compound, symmetry, case, functional, remark, result, experiment
Ag7Cu, Fm-3m, -, GGA-PBEsol, -, a-axis lattice constant 8.014 Å, -
Pb3SSe2, "P21/m, monoclinic", -, PBE0, -, computed largest energy gap near the Fermi level 1.391 eV; computed energy gap between occupied and unoccupied states 1.391 eV, -
Zr2SnPtSe8, P3m1, "neutral Se vacancy (site 8 of 8), 36-atom cell, from the pure elements", rVV10, -, formation enthalpy 1.86 eV, -
(100)-oriented KAgInCl6 surface, "C2, monoclinic", 6.9 Å film, r²SCAN+SOC, -, E_vac − EF 6.97 eV, -
Ti4W4C5, "R3m, rhombohedral", "Zr_Ti defect (3-fold site), 1 in 8", SCAN+rVV10, doubtful: it includes the strain energy of another functional's geometry, ΔE_sub 0.36 eV, -
BaLaAs, Fmmm, -, HSE06 hybrid DFT, -, computed Eg 0.00 eV, -
Mn2B, I4/mcm, "O substituting for B, 25% O", r²SCAN-L, -, density of states within about 0.4 eV of the Fermi energy 1.030 states/eV per atom, -
Mg2SnGeN4, "Pc, monoclinic", "V_Sn[0] defect, 32-atom cell", GGA-PBEsol, -, average outward movement of the atoms coordinating the defect site 0.239 Å; maximum atomic displacement in the host lattice 0.309 Å, -
(100)-oriented YbCr2Si2 surface, "I4/mmm, tetragonal", 5.6 Å film, r2SCAN meta-GGA, doubtful, surface formation energy 1.40 J m-2, -
CaCo4As2, P42/mnm, -, r2SCAN meta-GGA, -, magnetic moment 0.94 μ_B/atom, -
NaF3, "R-3m, rhombohedral", "Cl_F defect (4-fold site), 1 in 24", TM, doubtful: it includes the strain energy of another functional's geometry, ΔE_sub 0.70 eV, -
(110)-oriented ScPtAgZn surface, "F-43m, cubic", 4.5 Å film, HSE06 hybrid DFT, -, density of states within about 0.2 eV of the Fermi energy 0.497 states/eV per atom, -
(010)-oriented Ga3Al2P4Sb surface, "Cm, monoclinic", 3.9 Å film, GGA-PBEsol, -, surface formation energy 0.66 J m-2, -
ZrPd2Au, I4/mmm, "Ag substituting for Pd, 1 in 16", DFT-LDA, -, density of states within about 0.4 eV of the Fermi energy 0.373 states/eV per atom, -
keithconnite (Pd20Te7), -, "Pt_Pd defect (site 3 of 4), 1 in 20", BEEF-vdW, -, density of states within about 0.4 eV of the Fermi energy 0.448 states/eV per atom, -
ZrNi5Al4, P4/mmm, "(110) surface, 6.1 Å film", r2SCAN meta-GGA, -, computed Eg 0.00 eV, -
(100)-oriented TaPd surface, "P4/nmm, tetragonal", 8.2 Å film, WC, doubtful: it includes the strain energy of another functional's geometry, surface formation energy 2.86 J m-2, -
(101)-oriented Ba2Zn surface, "I4/mcm, tetragonal", 5.5 Å film, GGA-PBEsol, -, surface formation energy 0.40 J m-2, -
Zr2Sn, I4/mmm, "(001) surface, 14.3 Å film", GAM, -, density of states within about 0.2 eV of the Fermi energy 1.695 states/eV per atom, -
La2AgCu, "P4/mmm, tetragonal", -, r²SCAN+SOC, -, heat of formation -0.19 eV atom⁻¹, -
LiTl2SbCl6, "C2/m, monoclinic", "Ti_Sb defect, 1 in 4", r2SCAN meta-GGA, -, total spin moment per cell 1 μB; largest local magnetic moment (spin contribution) 0.868 μB, -
rock-salt SnTe, -, "vanadium replacing Sn, 1 in 16", B3LYP, -, computed largest energy gap near the Fermi level 0.877 eV; computed energy gap between occupied and unoccupied states 0.877 eV; total spin moment per cell 3 μB; largest local magnetic moment (spin contribution) 2.895 μB, "undoped SnTe (NaCl type, Fm-3m): band gap 0.18 eV (at L)"
BaPd4B, "Pnma, orthorhombic", "Au_Pd defect (11-fold site), 1 in 16", DFT-LDA, doubtful: it includes the strain energy of another functional's geometry, ΔE_sub 0.09 eV, -
LaCuCdAs2, "P3m1, trigonal", "V_La[0] defect, 45-atom cell, from the pure elements", r²SCAN+SOC, doubtful: it includes the strain energy of another functional's geometry, formation enthalpy 5.47 eV, -
YPd5Ga, "P4/mmm, tetragonal", "Al_Ga defect, 1 in 4", HSE06 hybrid DFT, -, density of states within about 0.4 eV of the Fermi energy 0.237 states/eV per atom, -
(010)-oriented LaScNiS3 surface, "P21/m, monoclinic", 5.6 Å film, HSE06 hybrid DFT, -, EA 3.61 eV, -
BaPdP, "P213, cubic", -, HSE06 hybrid DFT, -, density of states within about 0.4 eV of the Fermi energy 0.337 states/eV per atom, -
(11-20)-oriented YAuSi surface, "P63mc, hexagonal", 4.3 Å film, HSE06 hybrid DFT, doubtful: it includes the strain energy of another functional's geometry, surface formation energy 1.34 J m-2, -
Yb2MnS4, Fd-3m, -, DFT-LDA, 4f moments left out, density of states within about 0.4 eV of the Fermi energy 0.048 states/eV per atom; spin polarisation near the Fermi level 10.88 %; largest local magnetic moment (spin contribution) 4.028 μB, -
(001)-oriented Ti5MnIr6 surface, "P2/m, monoclinic", 6.6 Å film, HSE06 hybrid DFT, not the ground state, density of states within about 0.2 eV of the Fermi energy 0.499 states/eV per atom; spin polarisation near the Fermi level 26.30 %; largest local magnetic moment (spin contribution) 3.985 μB, -
MgCd2ZnTe4, "P1, triclinic", "In_Mg defect, 1 in 4", HSE06 hybrid DFT, -, ΔE_sub 2.14 eV, -
IrSn, "P-3m1, trigonal", "W_Sn defect, 1 in 18", HISS, -, density of states within about 0.4 eV of the Fermi energy 0.309 states/eV per atom, -